Simulation summary

formula, space group, case, method, remark, result
BaAgBiS3, P21/m, "(001) surface, 8.8 Å film", PBEsol, -, ionization energy 5.31 eV
BaScCuSe3, P21/m, "(010) surface, 4.0 Å film", r²SCAN, -, theoretical smallest direct gap 2.310 eV
β-Be₃N₂, -, "(10-10)-oriented surface, 7.4 Å thin film", HSE06, -, electron affinity 1.83 eV
Ge1 O6 Ti2, P4₂/mnm, "(001)-oriented surface, 8.8 Å thin film", LDA+U, doubtful: it includes the strain energy of another functional's geometry, surface energy 2.36 J/m2